Simulation summary

formula & space group & case & theory & remark & result \\
\hline
CdZn4Te4S & Imm2 & Te vacancy, site 4d at 0 0.1 0.3 & DD-RSH-CAM & - & charge-state transition level (2+/0) referenced to the VBM 0.94 eV; charge-state transition level (2+/0) under the CBM 1.49 eV; charge-state transition level (0/2-) referenced to the VBM 1.86 eV; charge-state transition level (0/2-) under the CBM 0.57 eV \\
Rb2GeS3 & C2/m & Sb on Ge's site & DD-RSH-CAM & further charges may be stable & charge-state transition level (1+/1-) referenced to the VBM 2.77 eV; charge-state transition level (1+/1-) under the CBM 2.01 eV \\